{"compound": "HgGeSe", "space_group": "Pmn21", "method": "DFT-HSE06", "computed VBM–CBM gap [eV]": 0.00}
{"compound": "Hg₂Zn₃Te₅", "space_group": "I-4m2", "system": "-3% biaxial strain in the (001) plane", "method": "DFT-r2SCAN", "computed VBM–CBM gap [eV]": 0.55}
{"compound": "XeF₂", "space_group": "I4/mmm", "system": "+1.5% uniaxial strain along [001]", "method": "DD-PBE0", "computed VBM–CBM gap [eV]": 7.28}
{"compound": "BeMg₃TeS₃", "space_group": "Amm2", "method": "DFT-HSE06", "computed VBM–CBM gap [eV]": 3.06}